HSE06 on r²SCAN geometries predicts that a Ga atom (neighbours O at 1.82, 1.84, 1.85 and 1.85 Å; nearest metal In at 3.03 Å; 4.74 Å from the defect) at an O vacancy with one H 2.3 Å away (charge 0; as H on metal; the missing O was bonded to 1 Ga and 2 Zn; the metals nearest to the vacant site are Ga at 1.6 Å, Zn at 2.0 Å, Zn at 2.7 Å, Ga at 3.0 Å and Ga at 3.7 Å) in low-density a-InGaZnO₄ (ρ = 5.53 g/cm³) (remark: not checked against measurements; a learned potential made the glass; the structure isn't a minimum in HSE06; it may ionize in a larger cell; this method's Ga and In couplings were 30 to 70% too small in two measured radicals; the isotropic part lacks core polarization; this form is never the stable one in HSE06) has an A_iso(⁶⁹Ga) of 45.5 MHz, a principal value of A(⁶⁹Ga) with the smallest magnitude of 43.6 MHz, a principal value of A(⁶⁹Ga) with the second-largest magnitude of 43.7 MHz and a largest-magnitude ⁶⁹Ga A-tensor principal component of 49.2 MHz.

r2SCAN meta-GGA predicts that a Ga atom (neighbours O at 1.81, 1.84 and 1.92 Å; H at 1.57 Å; nearest metal Zn at 3.03 Å; 1.57 Å from the defect) at an O vacancy with one H 2.4 Å away (charge 0; as H on metal; the missing O was bonded to 1 In and 2 Ga; the metals nearest to the vacant site are In at 1.8 Å, In at 2.4 Å, Ga at 2.6 Å, Zn at 3.0 Å and Ga at 3.5 Å) in In-Ga-Zn oxide (amorphous, 2:1:1 metal atomic ratio) (remark: not checked against measurements; a learned potential made the glass; this method's Ga and In couplings were 30 to 70% too small in two measured radicals; the isotropic part lacks core polarization; this form is never the stable one in HSE06) has an A_iso(⁶⁹Ga) of 33.2 MHz, a principal value of A(⁶⁹Ga) with the smallest magnitude of 28.8 MHz, a principal value of A(⁶⁹Ga) with the second-largest magnitude of 29.0 MHz and a largest-magnitude ⁶⁹Ga A-tensor principal component of 41.9 MHz.

r2SCAN meta-GGA predicts that a Ga atom (neighbours O at 1.80, 1.85, 1.98 and 2.07 Å; nearest metal Ga at 2.73 Å; 4.94 Å from the defect) at an O vacancy (charge +1; the missing O was bonded to 3 Ga; nearest metals Ga at 2.1 Å, Ga at 2.5 Å, Ga at 2.6 Å, Zn at 2.7 Å and Ga at 3.5 Å) in amorphous In-Ga-Zn oxide (In:Ga:Zn = 1:3:2) (remark: not checked against measurements; a learned potential made the glass; this method's Ga and In couplings were 30 to 70% too small in two measured radicals; the isotropic part lacks core polarization; this form is never the stable one in HSE06) has an A_iso(⁶⁹Ga) of 461 MHz, a principal value of A(⁶⁹Ga) with the smallest magnitude of 422 MHz, a principal value of A(⁶⁹Ga) with the second-largest magnitude of 422 MHz and a largest-magnitude ⁶⁹Ga A-tensor principal component of 539 MHz.

r2SCAN meta-GGA gives a Ga atom (neighbours O at 1.80, 1.80 and 1.92 Å; nearest metal Ga at 2.80 Å; 1.65 Å from the defect) with the most spin in its sphere at an O vacancy with one H 3.6 Å away (charge 0; as H on metal; the missing O was bonded to 2 Ga and 1 Zn; the metals nearest to the vacant site are Ga at 1.6 Å, Ga at 1.8 Å, Zn at 2.1 Å, Ga at 3.2 Å and Ga at 3.3 Å) in gallium zinc oxide (amorphous, 2 Ga per 1 Zn) (remark: not checked against measurements; a learned potential made the glass; this method's Ga and In couplings were 30 to 70% too small in two measured radicals; the isotropic part lacks core polarization; this form is never the stable one in HSE06) an A_iso(⁶⁹Ga) of 1029 MHz, a principal value of A(⁶⁹Ga) with the smallest magnitude of 964 MHz, a principal value of A(⁶⁹Ga) with the second-largest magnitude of 966 MHz and a largest-magnitude ⁶⁹Ga A-tensor principal component of 1158 MHz.